DFT results

With r²SCAN, we obtain for Y substituting for Zr in a sheet of ZrSnSe4 (1 in 4) a lattice constant a of 6.668 angstrom, a cell parameter along the b axis of 7.714 angstrom, a thickness between the outermost atoms of 3.281 angstrom, an average of the 6 shortest interatomic distances from the doping site of 2.849 angstrom and a relative variation of the area per atom of 0.502 %.
Calculations on La2Au3GaAl4 [P-4m2, tetragonal] with r²SCAN yield a DOS within ~0.4 eV of E_F of 0.400 states/eV per atom.